formula; system; theory; remark; Ti 2p3/2 core-level binding energy relative to EF (calibrated against one experimental peak) [eV]
bare C54-TiSi2(001); "surface Ti atom (bonded to 8 Si, and to Cl and Mo of the adsorbate; level with the adsorbate-free surface's top heavy atom) beside intact adsorbed MoOCl4, coverage 0.64 per nm²"; r²SCAN ΔSCF on r²SCAN+rVV10 geometries; "its lab check passed, but had no case like this; the thin slab distorts; the surface is metastable, as it has a lower form; partly dissociated, with a bond stretched by over 18%; its calibration, in a metal, may not carry over; at best metastable, as a reacted form is lower"; 454.04
NH/TiN(111) (1 ML, bulk-continuation N sites); "surface Ti atom (bonded to 3 N, and to O and C of the adsorbate; 0.8 Å above the adsorbate-free surface's top heavy atom) beside intact adsorbed hexafluoroacetylacetone (enol), θ = 1.08 nm⁻²"; RPBE ΔSCF on r²SCAN+rVV10 geometries; "its lab check passed, but had no case like this; an idealized termination; its calibration, in a metal, may not carry over; a bond of the surface opens"; 455.23